NiAu2CuSn2 in Immm, +1.5% uniaxial strain along [001]; HSE06 (remark: without LO-TO splitting); highest zone-center phonon frequency 184 cm-1
Sc4GaN5 in R-3m; PET-MAD-S 1.6 (machine-learned potential); lowest optical phonon at the zone centre (negative if imaginary) 98.00 cm⁻¹; mean lattice thermal conductivity at 300 K 9.018 W/(m K); lattice thermal conductivity across the c axis at 300 K 11.06 W/(m K); lattice thermal conductivity along the c axis at 300 K 4.933 W/(m K); mean lattice thermal conductivity at 300 K with a single isotope of each element 9.040 W/(m K)